Calculated properties

Formula & Functional & Remark & Distance to the nearest Si atom (at its lowest site) [Å] & Height above the clean surface's outermost atom (at its lowest site) [Å] & Bader charge (at its lowest site) [e] & Magnitude of its Hirshfeld spin moment (at its lowest site) [μB] \\
\hline
isolated Mn atom on bare Si(100) with tilted surface dimers in p(2×2) order & r²SCAN+rVV10 & the adatom is metastable, as it's lower once it enters or rearranges the surface; functionals disagree on its spin & 2.47 & 0.85 & 0.73 & 4.16 \\